DFT results

Q: What does GGA-PBE give for the (11-20) facet of In2CN in R-3m (10.0-Å-thick slab)?
A: The mean distance to the nearest neighbour is 2.315 Å, the distance between the film's outermost nuclei is 8.342 Å and the shortest distance between two atoms is 2.219 Å.

Q: What does GGA-PBEsol give for TaNbN2 in P-6m2?
A: The volume is 10.4 Å³ per atom.

Task: estimate the PBEsol+D3(BJ) result for a sheet of InAlS3 in Cm (1 layer) (remark: doubtful).
Answer: ionization potential 6.49 eV

Q: What does HSE06@PBE give for the (10-10) facet of CdZrN2 in R-3m (3.8-Å-thick slab)?
A: The electron affinity is 4.06 eV.

Task: estimate the GGA-PBEsol result for the (11-20) facet of FeCo2Ni4 in R-3m (6.1-Å-thick slab).
Answer: mean distance to the nearest neighbour 2.363 Å, distance between the film's outermost nuclei 4.924 Å and shortest distance between two atoms 2.317 Å

Q: What does r²SCAN give for a neutral Ge-on-Sn antisite (next to 4 Ge) in Sn2Ge5Si in R3m (32-atom host supercell)?
A: The mean outward shift of the defect site's first shell of neighbours is -0.115 Å and the largest shift of a host atom is 0.133 Å.

Task: estimate the r²SCAN result for the (11-20) facet of InGaTe2 in R-3m (4.3-Å-thick slab).
Answer: ionization potential 5.49 eV

Q: What does GGA-PBE give for the (001) facet of fcc silver (8.1-Å-thick slab)?
A: The work function is 4.16 eV.
In the lab, it shows a work function of 4.64 eV (fcc, single crystal, (001) face).

Task: estimate the DFT-LDA result for NaTaSO2 in P4/mmm.
Answer: volume 14.8 Å³ per atom

Task: estimate the revTPSS result for TiVMn2B2 in Fmm2.
Answer: net moment 0.16 μB per atom

Task: estimate the GGA-PBE result for a Zn substitutional on Al in Mg2AlIn in P2/m (substitution level 1/8) (remark: doubtful: it includes the strain energy of another functional's geometry).
Answer: substitution energy -0.11 eV

Task: estimate the WC result for Si4Ge3C in P-43m.
Answer: density of states within about 0.4 eV of the Fermi level 0.107 states/eV per atom